HSE06 on r2SCAN geometries run on In-Ga-Zn oxide (amorphous, 2:3:1 metal atomic ratio), H atom (of a hydroxyl; nearest O at 0.982 and 1.91 Å; its O has Ga at 1.95 Å (which has 5 O), In at 2.18 Å (6 O), In at 2.51 Å (5 O)) at interstitial H (charge -1; as a hydroxyl; nearest metals Ga at 2.5 Å, In at 2.6 Å, In at 2.7 Å, In at 3.0 Å and In at 3.2 Å) (remark: such values missed their lab check, which had only other elements; a learned potential made the glass; it may ionize in a larger cell; metals trap two of the electrons, and in HSE06 such forms are almost never as stable as charge +1) finished: C_Q(²H) = 0.245 MHz, quadrupole asymmetry parameter η = 0.09
HSE06 on r2SCAN geometries run on amorphous ternary oxide containing gallium and zinc in a mole ratio of 1 to 1, H atom (neighbours Zn at 1.64 Å (which has 3 O), Ga at 1.79 Å (2 O); nearest O at 2.63 and 2.65 Å) at an O vacancy holding one H (charge -1; as H on metal; the missing O was bonded to 2 Ga and 1 Zn; nearest metals Ga at 1.4 Å, Ga at 2.0 Å, Zn at 2.0 Å, Ga at 3.3 Å and Ga at 3.5 Å) (remark: such values missed their lab check, which had only other elements; a learned potential made the glass; metals trap two of the electrons; includes a lasting rearrangement of the glass) finished: C_Q(²H) = 0.070 MHz, quadrupole asymmetry parameter η = 0.34
HSE06 on r2SCAN geometries run on amorphous ternary oxide containing gallium and zinc in a mole ratio of 1 to 5, H atom (neighbours Zn at 1.68 Å (which has 3 O), Zn at 1.71 Å (3 O), Zn at 2.19 Å (3 O); nearest O at 2.58 and 2.68 Å) at an O vacancy holding two H (charge 0; as two H on metals; the missing O was bonded to 4 Zn; nearest metals Zn at 2.0 Å, Zn at 2.1 Å, Zn at 2.4 Å, Zn at 2.8 Å and Zn at 2.9 Å) (remark: such values missed their lab check, which had only other elements; a learned potential made the glass; includes a lasting rearrangement of the glass) finished: C_Q(²H) = 0.051 MHz, quadrupole asymmetry parameter η = 0.81
HSE06 on r2SCAN geometries run on amorphous Ga-Zn oxide (Ga:Zn = 5:1), H atom (neighbours Ga at 1.66 Å (which has 3 O), Ga at 1.77 Å (3 O); nearest O at 2.55 and 2.65 Å) at an O vacancy holding one H (charge +1; as H on metal; the missing O was bonded to 3 Ga and 1 Zn; nearest metals Ga at 1.7 Å, Ga at 2.1 Å, Ga at 2.3 Å, Zn at 2.8 Å and Ga at 3.5 Å) (remark: such values missed their lab check, which had only other elements; a learned potential made the glass) finished: C_Q(²H) = 0.073 MHz, quadrupole asymmetry parameter η = 0.33
r²SCAN run on amorphous ternary oxide containing indium and zinc in a mole ratio of 1 to 3, H atom (neighbours Zn at 1.69 Å (which has 3 O), Zn at 1.81 Å (4 O); nearest O at 2.52 and 2.56 Å) at an O vacancy holding two H (charge 0; as two H on metals; the missing O was bonded to 1 In and 3 Zn; nearest metals In at 2.0 Å, Zn at 2.1 Å, Zn at 2.1 Å, Zn at 2.3 Å and In at 3.3 Å) (remark: such values missed their lab check, which had only other elements; a learned potential made the glass; the sign means little, as η is near 1) finished: C_Q(²H) = -0.030 MHz, quadrupole asymmetry parameter η = 0.96
HSE06 on r2SCAN geometries run on In-Ga-Zn oxide (amorphous, 3:2:1 metal atomic ratio), H atom (of a hydroxyl; nearest O at 0.974 and 2.04 Å; its O has Ga at 2.04 Å (which has 5 O), Zn at 2.19 Å (5 O), In at 2.21 Å (7 O)) at interstitial H (charge +1; as a hydroxyl; nearest metals Zn at 2.3 Å, Ga at 2.4 Å, In at 2.6 Å, Ga at 3.0 Å and In at 3.0 Å) (remark: such values missed their lab check, which had only other elements; a learned potential made the glass) finished: C_Q(²H) = 0.273 MHz, quadrupole asymmetry parameter η = 0.06
HSE06 on r2SCAN geometries run on In-Ga-Zn oxide (amorphous, 5:1:6 metal atomic ratio), H atom (neighbours Zn at 1.61 Å (which has 3 O), Zn at 1.76 Å (3 O); nearest O at 2.71 and 2.79 Å) at an O vacancy holding two H (charge 0; as two H on metals; the missing O was bonded to 1 In and 2 Zn; nearest metals Zn at 1.9 Å, In at 2.1 Å, Zn at 2.1 Å, Zn at 2.8 Å and Zn at 3.0 Å) (remark: such values missed their lab check, which had only other elements; a learned potential made the glass; includes a lasting rearrangement of the glass) finished: C_Q(²H) = 0.087 MHz, quadrupole asymmetry parameter η = 0.07
HSE06 on r2SCAN geometries run on amorphous ternary oxide containing indium and gallium in a mole ratio of 1 to 2, H atom (neighbours Ga at 1.67 Å (which has 3 O), Ga at 1.69 Å (3 O); nearest O at 2.50 and 2.61 Å) at an O vacancy holding one H (charge +1; as H on metal; the missing O was bonded to 2 Ga; nearest metals Ga at 1.8 Å, Ga at 2.0 Å, Ga at 2.7 Å, In at 3.3 Å and In at 3.6 Å) (remark: such values missed their lab check, which had only other elements; a learned potential made the glass) finished: C_Q(²H) = 0.090 MHz, quadrupole asymmetry parameter η = 0.24
HSE06 on r2SCAN geometries run on In-Ga-Zn oxide (amorphous, 1:3:2 metal atomic ratio), H atom (of a hydroxyl; nearest O at 0.966 and 2.24 Å; its O has Ga at 2.00 Å (which has 5 O), In at 2.38 Å (6 O)) at interstitial H (charge -1; as a hydroxyl; nearest metals Ga at 2.4 Å, Ga at 2.7 Å, Ga at 2.7 Å, In at 2.7 Å and In at 2.8 Å) (remark: such values missed their lab check, which had only other elements; a learned potential made the glass; metals trap two of the electrons, and in HSE06 such forms are almost never as stable as charge +1) finished: C_Q(²H) = 0.300 MHz, quadrupole asymmetry parameter η = 0.03
LAK on r2SCAN geometries run on amorphous ternary oxide containing indium and zinc in a mole ratio of 1 to 2, H atom (neighbours Zn at 1.61 Å (which has 3 O); nearest O at 2.52 and 2.79 Å; H at 1.54 Å) at two interstitial H from a split H2 (charge 0; as one H on metal and a hydroxyl; the metals nearest to either H are Zn at 1.6 Å, Zn at 2.4 Å, Zn at 2.4 Å, Zn at 2.5 Å and In at 2.6 Å) (remark: such values missed their lab check, which had only other elements; a learned potential made the glass) finished: C_Q(²H) = 0.055 MHz, quadrupole asymmetry parameter η = 0.24
r²SCAN run on In-Ga-Zn oxide (amorphous, 4:1:1 metal atomic ratio), H atom (neighbours In at 1.98 Å (which has 4 O), In at 2.01 Å (4 O), In at 2.12 Å (4 O); nearest O at 2.39 and 2.67 Å) at an O vacancy holding one H (charge -1; as H on metal; the missing O was bonded to 4 In; nearest metals In at 1.8 Å, In at 2.1 Å, In at 2.5 Å, In at 2.5 Å and Ga at 3.4 Å) (remark: such values missed their lab check, which had only other elements; a learned potential made the glass; it may ionize in a larger cell; metals trap two of the electrons, and in HSE06 such forms are almost never as stable as charge +1) finished: C_Q(²H) = -0.034 MHz, quadrupole asymmetry parameter η = 0.44
LAK on r2SCAN geometries run on a-InGaZnO4 obtained at a quenching rate of 3 K ps⁻¹, H atom (neighbours Ga at 1.56 Å (which has 3 O); nearest O at 2.66 and 2.68 Å) at an O vacancy holding one H (charge -1; as H on metal; the missing O was bonded to 3 Ga; nearest metals Ga at 1.7 Å, Ga at 2.0 Å, Ga at 2.2 Å, Ga at 3.0 Å and Zn at 3.3 Å) (remark: such values missed their lab check, which had only other elements; a learned potential made the glass; metals trap two of the electrons, and in HSE06 such forms are almost never as stable as charge +1) finished: C_Q(²H) = 0.087 MHz, quadrupole asymmetry parameter η = 0.05
HSE06 on r2SCAN geometries run on In-Ga-Zn oxide (amorphous, 10:1:1 metal atomic ratio), H atom (of a hydroxyl; nearest O at 0.972 and 2.58 Å; its O has In at 2.16 Å (which has 5 O), In at 2.29 Å (6 O), In at 2.46 Å (6 O)) at interstitial H (charge +1; as a hydroxyl; nearest metals In at 2.7 Å, In at 2.7 Å, In at 2.7 Å, In at 3.2 Å and In at 3.2 Å) (remark: such values missed their lab check, which had only other elements; a learned potential made the glass; the structure isn't a minimum in HSE06) finished: C_Q(²H) = 0.286 MHz, quadrupole asymmetry parameter η = 0.02
LAK on r2SCAN geometries run on amorphous In-Ga oxide (In:Ga = 2:1), H atom (neighbours Ga at 1.53 Å (which has 3 O), In at 2.31 Å (6 O); nearest O at 2.46 and 2.47 Å) at an O vacancy with one H 4.1 Å away (charge -1; as H on metal; the missing O was bonded to 1 In and 2 Ga; the metals nearest to the vacant site are In at 1.6 Å, In at 1.6 Å, In at 2.9 Å, In at 3.2 Å and Ga at 3.5 Å) (remark: such values missed their lab check, which had only other elements; a learned potential made the glass; metals trap two of the electrons, and in HSE06 such forms are almost never as stable as charge +1) finished: C_Q(²H) = 0.091 MHz, quadrupole asymmetry parameter η = 0.21